Relaxed structures from a DFT study of these cases:
- C on Si's site with added H near the interface of nitrided SiO2 on the polar faces of 4H-SiC
- C on Si's site near the interface of nitrided SiO2 on the polar faces of 4H-SiC

They can include metastable forms and reference structures, such as a clean host or a free molecule. Learned potentials proposed many of the starting structures, and made any amorphous part.

A periodic cell (C84H4N13O62Si121, charge -1), relaxed in r2SCAN:
284
Lattice="11.0972 0 0 -0.4268 11.089 0 -0.4669 -0.38 26.8402" pbc="T T T"
C 7.973 0.718 0.557
C 2.013 2.076 0.726
C 3.271 7.304 0.712
C 0.195 7.967 0.695
C 10.114 2.957 0.806
C 6.325 6.53 0.769
N 4.988 1.393 0.937
C 1.199 5.075 0.873
N 8.363 8.803 0.898
N 5.391 9.581 0.877
N 10.531 10.99 0.909
N 7.074 3.623 0.974
N 4.174 4.3 0.984
N 9.234 5.842 1.006
N 2.434 10.267 0.954
Si 9.717 1.154 1.329
Si 5.012 7.868 1.299
Si 10.035 9.308 1.314
Si 7.091 10.023 1.272
Si 1.562 0.343 1.384
Si 6.663 1.92 1.369
Si 3.741 2.604 1.385
Si 0.748 3.35 1.444
Si 8.757 4.154 1.439
Si 2.925 5.528 1.447
Si 8.035 7.093 1.417
Si 1.978 8.569 1.352
Si 4.124 10.774 1.381
Si 5.823 4.789 1.454
Si -0.174 6.27 1.474
C 9.672 1.155 3.228
C 4.979 7.786 3.208
C 1.976 8.517 3.247
C 10.117 9.263 3.225
C 7.117 10.046 3.195
C 1.565 0.401 3.268
C 6.692 1.875 3.258
C 3.692 2.606 3.276
C 0.725 3.356 3.305
C 8.806 4.107 3.297
C 5.834 4.837 3.317
C 2.862 5.576 3.31
C -0.137 6.314 3.316
C 7.964 7.074 3.285
C 4.129 10.748 3.262
Si 6.265 0.155 3.893
Si 3.274 0.884 3.914
Si 0.29 1.629 3.919
Si 8.392 2.373 3.904
Si 5.399 3.099 3.931
Si 2.431 3.84 3.947
Si 10.519 4.59 3.924
Si 7.534 5.345 3.934
Si 4.563 6.075 3.922
Si 1.573 6.803 3.923
Si 9.675 7.563 3.918
Si 6.685 8.314 3.872
Si 3.697 9.019 3.879
Si 0.713 9.767 3.906
Si 8.826 10.509 3.862
C 6.271 0.148 5.788
C 3.291 0.874 5.799
C 0.3 1.637 5.808
C 8.398 2.372 5.79
C 5.396 3.093 5.828
C 2.421 3.836 5.828
C 10.505 4.613 5.776
C 7.523 5.345 5.808
C 4.557 6.071 5.802
C 1.569 6.806 5.806
C 9.67 7.574 5.798
C 6.681 8.299 5.774
C 3.703 9.01 5.78
C 0.729 9.775 5.813
C 8.83 10.506 5.761
Si 9.689 1.137 6.41
Si 6.698 1.869 6.431
Si 8.805 4.113 6.414
Si 5.819 4.827 6.438
Si 2.851 5.566 6.433
Si -0.155 6.334 6.418
Si 7.962 7.069 6.423
Si 4.983 7.788 6.425
Si 2.001 8.524 6.438
Si 10.115 9.294 6.428
Si 7.127 10.013 6.413
Si 4.144 10.729 6.427
Si 1.601 0.421 6.466
Si 3.68 2.581 6.478
Si 0.682 3.391 6.456
C 0.516 3.557 8.244
C 9.704 1.14 8.28
C 6.72 1.854 8.313
C 8.744 4.125 8.278
C 5.78 4.795 8.321
C 2.847 5.551 8.301
C -0.169 6.396 8.287
C 7.964 7.066 8.313
C 4.99 7.767 8.314
C 2.018 8.502 8.328
C 10.146 9.333 8.316
C 7.142 10.002 8.305
C 4.177 10.694 8.317
C 1.732 0.433 8.377
C 3.674 2.455 8.385
H 1.604 2.499 8.651
Si 10.049 2.907 8.846
Si 8.012 0.638 8.935
Si 7.09 3.596 8.934
Si 1.097 5.141 8.869
Si 9.251 5.826 8.919
Si 6.253 6.53 8.944
Si 0.291 8.068 8.95
Si 8.432 8.796 8.94
Si 5.445 9.476 8.949
Si -0.053 -0.023 8.951
Si 5.031 1.324 8.954
C 2.36 1.769 9.019
Si 4.068 4.264 8.964
Si 3.284 7.258 8.957
Si 2.477 10.208 8.969
C 2.135 1.991 10.574
C 10.075 2.838 10.697
C 1.165 5.123 10.732
C 8.01 0.624 10.834
C 5.034 1.334 10.845
C 7.134 3.589 10.83
C 9.275 5.803 10.825
C 6.283 6.532 10.841
C 8.433 8.777 10.836
C -0.084 -0.087 10.851
C 4.143 4.309 10.866
C 3.294 7.255 10.866
C 0.293 8.027 10.861
C 5.439 9.465 10.853
C 2.462 10.195 10.877
Si 0.78 3.294 10.991
Si 9.727 1.152 11.424
Si 6.725 1.86 11.444
Si 3.73 2.562 11.434
Si 8.872 4.059 11.416
Si 8.001 7.042 11.43
Si 1.635 0.377 11.472
Si 5.865 4.808 11.473
Si 2.841 5.527 11.475
Si -0.111 6.275 11.466
Si 4.999 7.737 11.493
Si 2.003 8.477 11.492
Si 10.138 9.287 11.473
Si 7.141 9.993 11.457
Si 4.169 10.704 11.472
C 0.799 3.27 12.757
C 9.748 1.161 13.328
C 6.711 1.871 13.318
C 8.924 4.039 13.337
C 8.014 7.046 13.3
C 3.715 2.582 13.354
C 5.921 4.817 13.393
C 2.841 5.486 13.419
C -0.109 6.235 13.425
C 4.987 7.707 13.42
C 1.987 8.464 13.383
C 10.132 9.301 13.39
C 7.133 9.997 13.35
C 4.163 10.692 13.367
C 1.624 0.395 13.479
Si 0.391 1.821 13.837
Si 2.237 3.709 13.828
Si -0.331 4.348 13.802
Si 8.436 2.351 13.92
Si 7.686 5.315 13.915
Si 9.697 7.565 13.948
Si 3.704 8.965 13.937
Si 8.829 10.547 13.945
Si 6.28 0.147 13.952
Si 3.357 0.869 14.003
Si 5.442 3.111 13.98
Si 4.566 5.947 14.047
Si 6.718 8.25 13.973
Si 1.582 6.708 14.077
Si 0.739 9.73 14.065
C 0.755 3.292 15.105
O 7.968 5.433 15.537
H 6.731 8.242 15.456
O 3.657 0.957 15.636
O 8.416 2.193 15.567
O 3.508 8.923 15.565
O 8.579 10.738 15.587
N 6.325 0.404 15.702
O 4.561 5.674 15.696
N 9.528 7.756 15.668
N 5.386 3.095 15.75
N 0.753 9.418 15.824
N 1.643 6.778 15.867
Si 7.948 0.757 16.192
H 0.719 3.285 16.193
Si 5.075 1.456 16.293
Si 2.147 8.421 16.29
Si 9.006 6.3 16.425
Si 5.02 4.487 16.723
O 10.373 5.424 16.716
Si -0.606 8.761 16.697
Si 0.623 6.243 17.181
O 6.127 5.165 17.715
O 8.239 6.755 17.748
O 0.041 7.672 17.732
O 7.944 0.875 17.776
O 3.923 3.926 17.829
O 2.599 8.41 17.824
O 9.771 9.672 17.833
O 4.92 1.513 17.915
Si 6.885 6.344 18.513
O 1.167 5.65 18.619
Si 4.002 2.584 18.747
O 5.972 7.677 18.682
O 0.282 0.642 18.827
O 2.519 1.981 18.96
Si 10.013 10.459 19.218
Si 7.631 0.384 19.271
O 6.033 10.343 19.314
Si 2.475 8.848 19.356
O 2.079 10.416 19.376
Si 1.725 0.734 19.565
Si 5.545 8.838 19.731
O 9.005 -0.256 19.794
O 7.435 5.814 19.933
Si 0.684 6.377 20.027
O 3.956 8.773 19.99
O 7.416 1.729 20.141
O 10.141 6.22 20.123
O 1.438 7.836 20.099
O 4.617 2.804 20.22
O -0.376 9.805 20.565
Si 8.801 5.524 20.752
O 8.923 3.894 20.865
O 6.236 8.455 21.135
O 1.417 0.864 21.167
Si 7.913 2.711 21.342
O 1.185 5.659 21.398
Si 5.118 2.619 21.741
Si 0.205 10.677 21.83
O 6.54 3.388 21.898
O 5.431 1.078 22.155
O 8.56 6.137 22.22
O 7.589 10.435 22.167
O 8.643 1.844 22.505
Si 6.6 9.211 22.5
O 10.518 0.054 22.77
O 3.977 3.126 22.754
O 1.254 9.914 22.803
Si 8.963 0.336 23.011
Si 1.282 5.789 23.003
O 5.298 9.812 23.241
O 7.327 8.166 23.448
Si 5.274 0.241 23.534
O 1.824 4.379 23.548
Si 7.719 6.612 23.494
O 2.331 6.931 23.453
O 6.385 5.71 23.672
O -0.111 6.132 23.737
O 3.712 0.232 23.868
Si 3.176 3.667 24.042
Si 2.026 10.369 24.164
O 8.616 0.019 24.577
O 4.576 7.325 24.687
O 6.136 0.867 24.774
O 4.189 4.687 24.78
Si 5.285 5.871 24.837
O 8.626 6.542 24.809
Si 2.979 7.533 24.8
O 2.564 9.07 24.934
O 1.496 0.145 25.126
O 2.638 2.539 25.068
Si 10.116 6.061 25.104
O -0.064 2.17 25.215
O 8.261 2.374 25.349
Si 7.593 0.872 25.526
O 9.969 4.477 25.461
Si 1.412 1.664 25.695
Si 9.723 2.921 25.833
O 2.519 6.715 26.13
O -0.302 7.164 26.119
O 6.112 5.878 26.215
H 0.782 4.698 26.624

A periodic cell (C84H4N13O62Si121, net moment 1 μB), relaxed in r2SCAN:
284
Lattice="11.0972 0 0 -0.4268 11.089 0 -0.4669 -0.38 26.8402" pbc="T T T"
C 7.971 0.717 0.555
C 2.011 2.075 0.722
C 3.27 7.304 0.708
C 0.193 7.967 0.691
C 10.113 2.956 0.803
C 6.325 6.528 0.766
N 4.988 1.392 0.935
C 1.198 5.075 0.871
N 8.362 8.803 0.899
N 5.391 9.581 0.876
N 10.529 10.989 0.908
N 7.073 3.622 0.976
N 4.173 4.299 0.984
N 9.233 5.841 1.009
N 2.434 10.267 0.953
Si 9.714 1.153 1.319
Si 5.012 7.867 1.289
Si 1.977 8.569 1.345
Si 10.034 9.308 1.307
Si 7.09 10.023 1.264
Si 1.561 0.342 1.373
Si 6.662 1.919 1.362
Si 3.74 2.603 1.374
Si 0.747 3.349 1.433
Si 8.756 4.152 1.432
Si 5.822 4.788 1.449
Si 2.926 5.529 1.438
Si 8.033 7.092 1.412
Si 4.124 10.773 1.372
Si -0.175 6.27 1.467
C 9.669 1.154 3.224
C 4.978 7.785 3.205
C 1.975 8.518 3.246
C 10.116 9.263 3.225
C 7.115 10.045 3.193
C 1.564 0.399 3.262
C 6.689 1.874 3.258
C 3.692 2.605 3.271
C 0.724 3.355 3.301
C 8.805 4.106 3.296
C 5.832 4.836 3.317
C 2.862 5.578 3.306
C -0.138 6.314 3.315
C 7.963 7.073 3.285
C 4.128 10.747 3.26
Si 6.263 0.154 3.887
Si 3.273 0.883 3.903
Si 0.287 1.624 3.899
Si 8.389 2.372 3.896
Si 5.396 3.098 3.926
Si 2.434 3.841 3.928
Si 10.517 4.591 3.911
Si 7.532 5.345 3.928
Si 4.563 6.076 3.914
Si 1.572 6.804 3.915
Si 9.673 7.563 3.911
Si 6.683 8.313 3.865
Si 3.697 9.019 3.872
Si 0.712 9.768 3.9
Si 8.824 10.507 3.855
C 6.269 0.147 5.787
C 3.288 0.875 5.795
C 0.293 1.636 5.797
C 8.393 2.37 5.789
C 5.387 3.092 5.833
C 2.42 3.84 5.816
C 10.501 4.616 5.774
C 7.521 5.343 5.808
C 4.557 6.072 5.8
C 1.569 6.809 5.805
C 9.67 7.574 5.798
C 6.68 8.298 5.773
C 3.702 9.011 5.779
C 0.727 9.782 5.817
C 8.828 10.504 5.76
Si 9.681 1.132 6.399
Si 6.691 1.866 6.426
Si 0.678 3.392 6.378
Si 8.799 4.11 6.402
Si 5.817 4.827 6.434
Si 2.854 5.572 6.421
Si -0.154 6.338 6.406
Si 7.961 7.068 6.419
Si 4.983 7.789 6.421
Si 2.001 8.53 6.433
Si 10.114 9.294 6.424
Si 7.124 10.011 6.409
Si 4.143 10.728 6.419
Si 1.6 0.43 6.455
Si 3.669 2.579 6.468
C 0.556 3.515 8.214
C 9.698 1.13 8.277
C 6.708 1.857 8.313
C 8.766 4.122 8.274
C 5.787 4.792 8.321
C 2.854 5.555 8.298
C -0.166 6.372 8.282
C 7.966 7.062 8.313
C 4.991 7.768 8.313
C 2.013 8.512 8.327
C 10.148 9.325 8.317
C 7.139 9.999 8.304
C 4.17 10.699 8.314
C 1.715 0.489 8.385
C 3.615 2.466 8.393
H 1.308 2.788 8.539
Si 10.026 2.882 8.849
Si 8 0.63 8.938
Si 7.096 3.593 8.937
Si 1.119 5.164 8.873
Si 9.248 5.826 8.926
Si 6.254 6.531 8.947
Si 8.429 8.794 8.944
Si -0.063 -0.031 8.962
Si 5.017 1.323 8.959
Si 4.074 4.274 8.975
Si 3.29 7.269 8.96
Si 0.292 8.06 8.953
Si 5.441 9.477 8.95
Si 2.475 10.22 8.976
C 2.452 1.679 9.089
C 2.133 1.992 10.562
C 10.093 2.83 10.694
C 1.173 5.104 10.729
C 8.01 0.622 10.835
C 5.031 1.337 10.846
C 7.144 3.586 10.83
C 9.279 5.798 10.827
C 6.285 6.531 10.842
C 8.433 8.774 10.838
C -0.087 -0.096 10.856
C 4.151 4.311 10.871
C 3.295 7.253 10.867
C 0.294 8.016 10.861
C 5.437 9.466 10.853
C 2.457 10.197 10.878
Si 0.78 3.292 11.035
Si 9.727 1.142 11.435
Si 6.726 1.859 11.45
Si 3.74 2.57 11.448
Si 8.878 4.057 11.423
Si 8.001 7.04 11.437
Si 1.626 0.366 11.49
Si 5.875 4.809 11.482
Si 2.85 5.527 11.487
Si -0.11 6.268 11.475
Si 5 7.736 11.499
Si 2.003 8.474 11.497
Si 10.136 9.276 11.481
Si 7.139 9.989 11.463
Si 4.168 10.703 11.479
C 0.806 3.261 12.782
C 9.749 1.157 13.332
C 6.712 1.868 13.319
C 8.93 4.032 13.338
C 8.017 7.042 13.302
C 3.715 2.58 13.358
C 5.926 4.814 13.396
C 2.843 5.482 13.422
C -0.104 6.228 13.426
C 4.988 7.705 13.422
C 1.989 8.461 13.382
C 10.133 9.296 13.392
C 7.133 9.993 13.352
C 4.164 10.69 13.367
C 1.624 0.392 13.482
Si 2.243 3.707 13.848
Si -0.33 4.345 13.82
Si 0.391 1.812 13.857
Si 8.436 2.346 13.927
Si 7.69 5.312 13.921
Si 3.705 8.962 13.942
Si 6.281 0.144 13.959
Si 3.36 0.865 14.01
Si 5.447 3.109 13.989
Si 9.698 7.561 13.956
Si 6.72 8.246 13.979
Si 8.828 10.54 13.952
Si 4.571 5.944 14.055
Si 1.586 6.707 14.086
Si 0.74 9.722 14.073
C 0.757 3.286 15.121
O 7.977 5.427 15.537
H 6.732 8.237 15.461
O 3.658 0.955 15.637
O 8.417 2.187 15.569
O 3.507 8.923 15.566
O 8.579 10.735 15.588
N 6.325 0.402 15.704
O 4.562 5.668 15.697
N 9.529 7.753 15.669
N 5.388 3.092 15.752
N 0.754 9.414 15.825
N 1.647 6.776 15.868
Si 7.949 0.753 16.202
H 0.72 3.281 16.209
Si 5.076 1.454 16.302
Si 2.149 8.42 16.3
Si 9.01 6.296 16.432
Si 5.022 4.485 16.733
O 10.38 5.421 16.708
Si -0.607 8.76 16.703
Si 0.628 6.24 17.188
O 6.133 5.165 17.713
O 0.044 7.669 17.73
O 7.942 0.872 17.782
O 3.923 3.922 17.83
O 8.241 6.753 17.75
O 2.603 8.406 17.829
O 9.771 9.672 17.833
O 4.92 1.513 17.919
Si 6.887 6.343 18.52
O 1.171 5.646 18.62
O 5.974 7.675 18.683
O 0.284 0.638 18.827
Si 4.001 2.583 18.755
O 2.52 1.978 18.962
Si 10.015 10.456 19.222
Si 7.631 0.381 19.281
O 6.032 10.341 19.316
Si 2.478 8.845 19.364
O 2.082 10.413 19.374
Si 1.726 0.73 19.569
Si 5.547 8.835 19.735
O 9.006 -0.262 19.796
O 7.44 5.81 19.935
Si 0.687 6.372 20.033
O 3.959 8.768 19.995
O 7.419 1.727 20.146
O 10.145 6.215 20.123
O 1.439 7.832 20.1
O 4.62 2.808 20.223
O -0.373 9.799 20.565
Si 8.806 5.521 20.756
O 8.927 3.892 20.869
O 6.241 8.45 21.137
O 1.419 0.857 21.17
Si 7.918 2.709 21.347
O 1.192 5.653 21.4
Si 5.122 2.62 21.745
Si 0.206 10.67 21.832
O 6.544 3.386 21.904
O 5.429 1.076 22.154
O 8.563 6.137 22.222
O 7.586 10.435 22.169
O 8.649 1.842 22.509
Si 6.6 9.209 22.502
O 10.52 0.045 22.772
O 3.981 3.127 22.758
O 1.256 9.906 22.805
Si 8.966 0.333 23.01
Si 1.288 5.787 23.004
O 5.295 9.808 23.24
Si 5.271 0.237 23.531
Si 7.719 6.613 23.494
O 2.34 6.927 23.453
O 7.327 8.167 23.453
O 1.825 4.377 23.556
O 6.385 5.71 23.672
O -0.105 6.134 23.737
O 3.71 0.23 23.871
Si 3.179 3.666 24.044
Si 2.027 10.364 24.163
O 8.62 0.019 24.579
O 4.579 7.324 24.708
O 6.133 0.864 24.774
O 4.191 4.686 24.788
Si 5.287 5.868 24.838
O 8.625 6.541 24.81
Si 2.981 7.531 24.8
O 2.564 9.067 24.94
O 1.495 0.14 25.128
O 2.641 2.538 25.073
Si 10.116 6.062 25.098
O -0.066 2.168 25.213
O 8.256 2.376 25.351
Si 7.591 0.872 25.517
O 9.971 4.479 25.464
Si 1.412 1.662 25.685
Si 9.721 2.921 25.824
O 2.511 6.713 26.13
O -0.303 7.163 26.12
O 6.119 5.868 26.218
H 0.78 4.699 26.621

A periodic cell (C84H4N13O62Si121, charge +1), relaxed in r2SCAN:
284
Lattice="11.0972 0 0 -0.4268 11.089 0 -0.4669 -0.38 26.8402" pbc="T T T"
C 7.979 0.693 0.549
C 2.022 2.05 0.713
C 3.281 7.28 0.699
C 0.203 7.937 0.695
C 10.124 2.93 0.801
C 6.339 6.502 0.762
N 5 1.368 0.928
C 1.212 5.048 0.871
N 8.371 8.775 0.897
N 5.403 9.554 0.866
N 2.444 10.238 0.943
N 10.534 10.959 0.899
N 7.092 3.597 0.986
N 4.19 4.274 0.982
N 9.247 5.812 1.02
Si 1.568 0.313 1.349
Si 9.721 1.126 1.306
Si 5.025 7.842 1.274
Si 1.988 8.541 1.335
Si 10.042 9.278 1.298
Si 7.099 9.998 1.251
Si 6.675 1.892 1.354
Si 3.751 2.578 1.358
Si 0.759 3.321 1.423
Si 8.776 4.125 1.438
Si 5.839 4.764 1.443
Si 2.941 5.506 1.426
Si 8.046 7.065 1.409
Si 4.136 10.745 1.352
Si -0.162 6.237 1.473
C 1.566 0.367 3.241
C 9.675 1.124 3.217
C 4.992 7.762 3.199
C 1.986 8.49 3.24
C 10.122 9.229 3.221
C 7.124 10.019 3.188
C 4.139 10.718 3.242
C 6.699 1.849 3.255
C 3.703 2.578 3.263
C 0.742 3.322 3.296
C 8.831 4.077 3.313
C 5.851 4.812 3.318
C 2.88 5.555 3.3
C -0.121 6.273 3.331
C 7.978 7.045 3.289
Si 8.832 10.477 3.845
Si 6.271 0.129 3.875
Si 3.274 0.845 3.865
Si 0.293 1.594 3.879
Si 8.399 2.342 3.893
Si 5.409 3.075 3.908
Si 2.446 3.82 3.907
Si 10.55 4.544 3.936
Si 7.555 5.316 3.927
Si 4.582 6.055 3.901
Si 1.588 6.779 3.91
Si 9.689 7.527 3.91
Si 6.697 8.288 3.858
Si 3.708 8.994 3.858
Si 0.716 9.736 3.88
C 6.268 0.13 5.782
C 3.271 0.829 5.751
C 0.29 1.597 5.774
C 8.398 2.343 5.791
C 5.392 3.075 5.828
C 2.442 3.827 5.801
C 10.56 4.545 5.832
C 7.554 5.309 5.816
C 4.583 6.06 5.797
C 1.59 6.785 5.808
C 9.694 7.524 5.803
C 6.697 8.275 5.774
C 3.711 8.992 5.772
C 0.723 9.743 5.796
C 8.832 10.471 5.756
Si 1.57 0.386 6.417
Si 9.678 1.101 6.39
Si 6.691 1.851 6.417
Si 3.661 2.529 6.362
Si 0.751 3.298 6.431
Si 8.836 4.07 6.413
Si 5.841 4.817 6.411
Si 2.885 5.564 6.402
Si -0.121 6.287 6.416
Si 7.982 7.043 6.414
Si 4.998 7.784 6.412
Si 2.005 8.517 6.418
Si 10.116 9.253 6.412
Si 7.126 9.994 6.402
Si 4.136 10.715 6.398
C 1.595 0.52 8.34
C 9.668 1.101 8.271
C 6.66 1.881 8.309
C 3.435 2.356 8.272
C 0.865 3.19 8.338
C 8.856 4.077 8.287
C 5.876 4.837 8.314
C 2.892 5.615 8.301
C -0.105 6.275 8.295
C 8.007 7.053 8.312
C 5 7.793 8.313
C 1.993 8.557 8.318
C 10.138 9.272 8.307
C 7.126 10.002 8.3
C 4.132 10.729 8.301
H 3.34 3.455 8.382
Si -0.119 -0.076 8.944
Si 7.965 0.637 8.938
Si 4.954 1.351 8.949
C 1.98 1.998 8.87
Si 10.127 2.807 8.876
Si 1.199 5.054 8.914
Si 9.287 5.798 8.941
Si 8.425 8.792 8.945
Si 5.423 9.511 8.947
Si 7.151 3.588 8.954
Si 6.309 6.597 8.957
Si 3.284 7.356 8.968
Si 0.298 8.02 8.958
Si 2.418 10.288 8.961
Si 4.249 4.668 9.099
C 2.022 2.085 10.521
C 10.08 2.84 10.717
C -0.12 -0.087 10.839
C 7.981 0.646 10.832
C 4.987 1.381 10.824
C 7.14 3.61 10.839
C 1.176 5.12 10.761
C 9.279 5.809 10.839
C 6.285 6.566 10.848
C 8.418 8.793 10.837
C 5.414 9.501 10.846
C 4.165 4.378 10.892
C 3.282 7.295 10.87
C 0.282 8.03 10.862
C 2.425 10.246 10.861
Si 0.74 3.329 11.097
Si 9.704 1.153 11.445
Si 6.698 1.884 11.448
Si 3.68 2.605 11.391
Si 8.874 4.071 11.445
Si 1.585 0.419 11.452
Si 5.902 4.847 11.519
Si 2.83 5.578 11.527
Si -0.115 6.29 11.495
Si 8.005 7.064 11.45
Si 4.991 7.774 11.51
Si 1.982 8.518 11.498
Si 10.12 9.293 11.484
Si 7.121 10.012 11.464
Si 4.138 10.738 11.467
C 0.767 3.307 12.829
C 9.726 1.179 13.339
C 6.684 1.895 13.31
C 3.681 2.619 13.313
C 8.006 7.068 13.31
C 7.112 10.019 13.347
C 4.14 10.725 13.348
C 8.913 4.055 13.356
C 5.917 4.847 13.41
C 2.831 5.517 13.442
C -0.117 6.258 13.442
C 4.973 7.738 13.425
C 1.972 8.499 13.376
C 10.116 9.323 13.39
C 1.597 0.432 13.456
Si 0.366 1.841 13.879
Si 8.409 2.367 13.935
Si 2.22 3.739 13.87
Si -0.353 4.379 13.869
Si 7.682 5.34 13.941
Si 3.686 9 13.939
Si 6.256 0.171 13.954
Si 3.333 0.902 13.982
Si 5.418 3.136 13.979
Si 9.685 7.592 13.969
Si 6.707 8.275 13.986
Si 8.806 10.563 13.957
Si 4.56 5.981 14.073
Si 1.571 6.749 14.101
Si 0.722 9.759 14.068
C 0.745 3.306 15.161
O 7.975 5.458 15.549
H 6.717 8.267 15.466
O 3.627 0.995 15.605
O 8.382 2.202 15.572
O 3.491 8.971 15.56
O 8.547 10.751 15.588
N 6.293 0.424 15.693
N 5.35 3.118 15.736
O 4.555 5.702 15.708
N 9.513 7.789 15.676
N 0.739 9.455 15.816
N 1.644 6.822 15.871
Si 7.915 0.765 16.208
H 0.721 3.292 16.249
Si 5.042 1.479 16.291
Si 2.138 8.469 16.308
Si 9.006 6.331 16.447
Si 5.013 4.509 16.741
O 10.382 5.46 16.7
Si -0.619 8.799 16.706
Si 0.626 6.278 17.193
O 6.141 5.175 17.706
O 0.04 7.708 17.726
O 7.906 0.878 17.784
O 3.919 3.946 17.838
O 8.239 6.779 17.764
O 2.593 8.459 17.832
O 9.757 9.71 17.828
O 4.891 1.529 17.904
Si 6.886 6.35 18.531
O 1.173 5.676 18.614
O 5.966 7.676 18.691
O 0.296 0.655 18.827
Si 3.996 2.604 18.765
O 2.515 2.008 18.986
Si 10.016 10.483 19.224
Si 7.622 0.391 19.293
O 6.035 10.341 19.334
Si 2.476 8.87 19.379
O 2.094 10.441 19.406
Si 1.726 0.754 19.589
Si 5.546 8.834 19.748
O 9.011 -0.226 19.798
O 7.444 5.804 19.937
Si 0.69 6.386 20.038
O 3.957 8.771 20.003
O 10.149 6.22 20.121
O 1.436 7.848 20.101
O 7.411 1.741 20.151
O 4.642 2.818 20.22
O -0.374 9.811 20.558
Si 8.812 5.522 20.759
O 8.935 3.895 20.879
O 6.24 8.438 21.146
O 1.403 0.874 21.186
Si 7.924 2.713 21.355
O 1.2 5.658 21.397
Si 5.133 2.619 21.746
Si 0.206 10.67 21.834
O 6.553 3.386 21.922
O 5.435 1.073 22.152
O 8.572 6.146 22.222
O 7.586 10.428 22.162
O 8.658 1.835 22.508
Si 6.603 9.203 22.507
O 10.521 0.025 22.784
O 3.985 3.12 22.753
O 1.263 9.898 22.793
Si 8.968 0.322 23.005
Si 1.298 5.779 23.001
O 5.299 9.803 23.245
Si 5.273 0.233 23.526
Si 7.726 6.613 23.495
O 2.358 6.913 23.45
O 7.334 8.167 23.465
O 1.828 4.367 23.552
O 6.393 5.708 23.67
O -0.094 6.127 23.738
O 3.712 0.225 23.866
Si 3.184 3.658 24.038
Si 2.034 10.351 24.152
O 8.617 0.006 24.574
O 4.591 7.313 24.733
O 6.13 0.86 24.776
O 4.196 4.675 24.788
Si 5.297 5.853 24.837
O 8.633 6.529 24.813
Si 2.992 7.521 24.797
O 2.573 9.056 24.934
O 1.502 0.123 25.125
O 2.646 2.53 25.071
Si 10.123 6.046 25.093
O -0.061 2.151 25.209
O 8.258 2.364 25.356
Si 7.591 0.86 25.506
O 9.979 4.464 25.468
Si 1.419 1.646 25.671
Si 9.727 2.905 25.817
O 2.509 6.7 26.126
O -0.294 7.134 26.129
O 6.135 5.834 26.218
H 0.786 4.679 26.621
